| Formula | Case | Method | Remark | Result |
|---|---|---|---|---|
| reaction Ru(acac)* → Ru(CH3C(O)CHC(CH2)O)* + H* on Ru(0001) | acac: acetylacetonate | harmonic transition-state theory on optB88-vdW//rev-vdW-DF2 | the same calculation in rev-vdW-DF2 missed its lab check on barriers | log10 of the forward rate constant in s⁻¹ at 200 °C 8.6; log10 of the forward rate constant in s⁻¹ at 300 °C 9.2; log10 of the forward rate constant in s⁻¹ at 400 °C 9.5; log10(k$_{rev}$/s⁻¹) at 300 °C, per site at unit coverages 4.2 |
| dissociation of adsorbed SiH into H* and Si* on Mo(110) at a Si precoverage of 14.3 nm⁻² | surface cell area 1.12 nm² | harmonic transition-state theory on optB88-vdW//rev-vdW-DF2 | the same calculation in rev-vdW-DF2 missed its lab check on clean surfaces' barriers; the surface itself rearranges | log10 of the forward rate constant in s⁻¹ at 200 °C 10.5; log10 of the forward rate constant in s⁻¹ at 300 °C 10.9; log10 of the forward rate constant in s⁻¹ at 400 °C 11.2 |